Task: estimate the PBEsol result for ordered In₀.₂₅Ga₀.₂₅Al₀.₅P [R3m].
Answer: calculated widest gap in the density of states around EF 1.181 eV and calculated E_LUMO − E_HOMO 1.181 eV

Q: What does LDA give for the Heusler Co₂ZnGe(110) surface (8.0 Å thick layer)?
A: The work function is 5.1 eV.

Task: estimate the PBEsol+D3(BJ) result for MgZn3F8 [Immm] (remark: doubtful: it includes the strain energy of another functional's geometry).
Answer: energy relative to the composition-weighted average of MgF₂ and ZnF₂ in their P42/mnm forms 1.612 meV per atom

Q: What does PBE+D3(BJ) give for a 2D sheet of Sb₂SeTe₂ [R3m] (thickness of 3 layers) (remark: doubtful)?
A: The IP is 4.2 eV.

Q: What does PBE give for Hg substituting for In (site 2 of 2) in In3AlN2P2 [Cmm2] (16.7% Hg)?
A: The DOS near EF (about ±0.4 eV) is 0.161 states/eV per atom.

Q: What does PBE0 give for TiSnS₃Se [P3m1]?
A: The calculated widest gap in the density of states around EF is 1.276 eV and the calculated E_LUMO − E_HOMO is 1.276 eV.

Task: estimate the PET-MAD-S 1.6 (machine-learned potential) result for HfGe₂Si₃N₈ [Cm] (remark: doubtful: the cell and its end members may not have kept one structure).
Answer: energy relative to the composition-weighted average of Ge₃Si₃N₈ and Hf₃Si₃N₈ in their Imm2 forms 72.23 meV per atom

Task: estimate the MACE-MPA-0 (machine-learned potential) result for the alpha-CsSO₂F(010) surface (6.3 Å thick layer).
Answer: surface energy 0.2 J/m^2

Task: estimate the revPBE result for Ca3ZnF8 [Pm-3m].
Answer: highest Γ-point phonon frequency of the simulation cell 396.5 cm⁻¹

Task: estimate the MS2 result for ordered AlIn₀.₅Ga₀.₅O₃ [R3] (remark: doubtful: it includes the strain energy of another functional's geometry).
Answer: formation energy per atom -2.4 eV atom⁻¹

Q: What does r2SCAN give for Sb4SeSTe4 [Pm]?
A: The volume is 33 Å^3/atom.

Q: What does PBE give for a Si dopant on a Sb site (Si_Sb) in filled skutterudite LaFe₄Sb₁₂ (Si doping level: 8.33%)?
A: The lattice parameter along the a axis is 9.122 angstrom, the average bond length at the dopant site (2 nearest neighbors) is 2.335 angstrom and the ΔV/V (per-atom volumes) is -2.199 %.

Task: estimate the LDA result for Ni₆PGa₂ [P6̄2m].
Answer: volume 11 Å^3/atom

Q: What does SevenNet-l3i5 (machine-learned potential) give for the (110) surface of sodium silver oxide NaAgO [F4̄3m] (10.1 Å thick layer)?
A: The surface energy is 0.2 J/m^2.

Task: estimate the rev-vdW-DF2 result for a 2D sheet of ordered W₀.₅Mo₀.₅S₂ [Pmmn] (thickness of 2 layers).
Answer: IP 5.6 eV

Task: estimate the PBE+D3(BJ) result for ordered W₀.₇₅Mo₀.₂₅S₁.₅Se₀.₅ [Cm].
Answer: volume 18 Å^3/atom